formula  space group  system  theory  remark  result
Mg2PbZnTe4  Cm  on the lattice of Mg2CdZnTe4  DSH  -  calculated lowest direct band-gap energy E_dir 1.958 eV
Al2Ga2NP3  No. 156  -  PET-OMat-S (machine-learned potential)  -  bulk elastic modulus 89 GPa
CuCd4O5  No. 87  -  MACE-MPA-0 (machine-learned potential)  -  bulk elastic modulus 128 GPa
PtNiFe2  No. 123  -  SCAN+rVV10  -  ΔH_f -0.35 eV/atom
WMo3S6Se2  Imm2  +5.4% shear strain between [001] and [100]  r2SCAN+D3(BJ)  -  CBM effective mass 0.62 mₑ
Mg3TeSe2  No. 71  -  GGA-PBEsol  -  aggregate compressional wave velocity V_P 4.976 km/s; polycrystalline shear wave velocity 2.952 km/s; Debye characteristic temperature from elastic data 346.9 K
CeCs2Cl6  No. 225  -  HSE06  doubtful  orientationally averaged effective hole mass (harmonic average) 2.457 mₑ
Cd2PbSSe2  No. 156  -  r2SCANh  -  calculated VBM–CBM gap 0.90 eV